Sr<sub>2</sub>TeBr<sub>2</sub> [R-3m, no. 166], neutral tellurium on the bromine site (TeBr), 35 atoms per supercell
functional: rVV10
calculated widest gap near the Fermi level: 2.297 eV
calculated gap between filled and empty levels: 0.053 eV

Rb2CrH5 [P4/mmm], Ni substituting for Cr, 1 in 4
functional: HSE06
remark: not the ground state
calculated widest gap near the Fermi level: 2.892 eV
calculated gap between filled and empty levels: 2.892 eV
net spin moment of the cell: 10 μB
largest spin moment on one atom: 2.505 μB